compound  space group  theory  result
Ac3Re2O10  C2/m  r2SCAN  2p orbital population per O atom (occupied states) 4.7; centre of gravity of the occupied O 2p states with respect to the top of the valence band -3.99 eV
C17H17BrClNO3  P-1  r²SCAN+rVV10  2p orbital population per N atom (occupied states) 3.7; centre of gravity of the occupied N 2p states with respect to the top of the valence band -5.33 eV; 4p orbital population per Br atom (occupied states) 5.0; centre of gravity of the occupied Br 4p states with respect to the top of the valence band -3.05 eV; 3p orbital population per Cl atom (occupied states) 5.1; centre of gravity of the occupied Cl 3p states with respect to the top of the valence band -3.76 eV
Ba2Cu3MgF14  P-1  r2SCAN  5p orbital population per Ba atom (occupied states) 6.0; centre of gravity of the occupied Ba 5p states with respect to the top of the valence band -10.28 eV; 3d orbital population per Cu atom (occupied states) 8.8; centre of gravity of the occupied Cu 3d states with respect to the top of the valence band -3.71 eV; 2p orbital population per F atom (occupied states) 5.7; centre of gravity of the occupied F 2p states with respect to the top of the valence band -3.56 eV
Rb3Ag2PbCl9  P-3m1  r²SCAN+rVV10  6p orbital population per Pb atom (occupied states) 1.5; 3p orbital population per Cl atom (occupied states) 5.6; barycentre of the filled part of the Cl 3p band referenced to the Fermi energy -2.64 eV
Ti7NbN8  Fm-3m  r2SCAN  3d orbital population per Ti atom (occupied states) 2.5; barycentre of the filled part of the Ti 3d band referenced to the Fermi energy -4.07 eV; 4d orbital population per Nb atom (occupied states) 3.4; barycentre of the filled part of the Nb 4d band referenced to the Fermi energy -4.59 eV; 2p orbital population per N atom (occupied states) 4.2; barycentre of the filled part of the N 2p band referenced to the Fermi energy -5.67 eV
Ti2Cu2AuZn2  R-3m  r2SCAN  3d orbital population per Ti atom (occupied states) 3.2; barycentre of the filled part of the Ti 3d band referenced to the Fermi energy -1.83 eV; 3d orbital population per Cu atom (occupied states) 9.7; barycentre of the filled part of the Cu 3d band referenced to the Fermi energy -3.43 eV; 5d orbital population per Au atom (occupied states) 9.7; barycentre of the filled part of the Au 5d band referenced to the Fermi energy -5.36 eV
Sr2PdPt3Bi4  P-4m2  r²SCAN+rVV10  4d orbital population per Pd atom (occupied states) 9.5; barycentre of the filled part of the Pd 4d band referenced to the Fermi energy -2.88 eV; 5d orbital population per Pt atom (occupied states) 9.2; barycentre of the filled part of the Pt 5d band referenced to the Fermi energy -3.22 eV; 6s orbital population per Bi atom (occupied states) 1.8; barycentre of the filled part of the Bi 6s band referenced to the Fermi energy -11.31 eV
Zn2V3O8  P63mc  r²SCAN+U  3d orbital population per Zn atom (occupied states) 9.9; centre of gravity of the occupied Zn 3d states with respect to the top of the valence band -5.24 eV; 3d orbital population per V atom (occupied states) 2.9; centre of gravity of the occupied V 3d states with respect to the top of the valence band -3.65 eV; 2p orbital population per O atom (occupied states) 5.0; centre of gravity of the occupied O 2p states with respect to the top of the valence band -4.03 eV
Sc3NiAg  Fmmm  r2SCAN  3d orbital population per Sc atom (occupied states) 1.9; barycentre of the filled part of the Sc 3d band referenced to the Fermi energy -1.55 eV; 3d orbital population per Ni atom (occupied states) 8.8; barycentre of the filled part of the Ni 3d band referenced to the Fermi energy -2.39 eV; 4d orbital population per Ag atom (occupied states) 9.7; barycentre of the filled part of the Ag 4d band referenced to the Fermi energy -5.27 eV
Ca4CmO(BO3)3  Cm  r2SCAN  2p orbital population per O atom (occupied states) 5.1; centre of gravity of the occupied O 2p states with respect to the top of the valence band -3.12 eV
CaSc2SiN4  Cmcm  r2SCAN  3d orbital population per Sc atom (occupied states) 1.4; centre of gravity of the occupied Sc 3d states with respect to the top of the valence band -2.36 eV; 3p orbital population per Si atom (occupied states) 1.1; centre of gravity of the occupied Si 3p states with respect to the top of the valence band -4.79 eV; 2p orbital population per N atom (occupied states) 4.4; centre of gravity of the occupied N 2p states with respect to the top of the valence band -2.56 eV
MgCr2Sb2(PO4)4  P-1  r²SCAN+U  3p orbital population per P atom (occupied states) 1.1; centre of gravity of the occupied P 3p states with respect to the top of the valence band -7.15 eV; 2p orbital population per O atom (occupied states) 5.0; centre of gravity of the occupied O 2p states with respect to the top of the valence band -5.03 eV
Y2RhSi3  P63/mmc  r2SCAN  4d orbital population per Y atom (occupied states) 2.1; barycentre of the filled part of the Y 4d band referenced to the Fermi energy -2.68 eV; 4d orbital population per Rh atom (occupied states) 8.5; barycentre of the filled part of the Rh 4d band referenced to the Fermi energy -2.78 eV; 3p orbital population per Si atom (occupied states) 2.9; barycentre of the filled part of the Si 3p band referenced to the Fermi energy -3.50 eV
CsHgBr3  P3121  r²SCAN+rVV10  5p orbital population per Cs atom (occupied states) 6.0; centre of gravity of the occupied Cs 5p states with respect to the top of the valence band -6.94 eV; 5d orbital population per Hg atom (occupied states) 9.9; centre of gravity of the occupied Hg 5d states with respect to the top of the valence band -5.84 eV; 4p orbital population per Br atom (occupied states) 5.6; centre of gravity of the occupied Br 4p states with respect to the top of the valence band -1.46 eV
Y4ZnAl3  Imm2  r2SCAN  4d orbital population per Y atom (occupied states) 2.0; barycentre of the filled part of the Y 4d band referenced to the Fermi energy -1.38 eV; 3d orbital population per Zn atom (occupied states) 9.9; barycentre of the filled part of the Zn 3d band referenced to the Fermi energy -7.07 eV; 3p orbital population per Al atom (occupied states) 2.6; barycentre of the filled part of the Al 3p band referenced to the Fermi energy -1.72 eV
SrCaPdO3  C2/m  r2SCAN  4d orbital population per Pd atom (occupied states) 8.5; centre of gravity of the occupied Pd 4d states with respect to the top of the valence band -2.69 eV; 2p orbital population per O atom (occupied states) 5.2; centre of gravity of the occupied O 2p states with respect to the top of the valence band -2.90 eV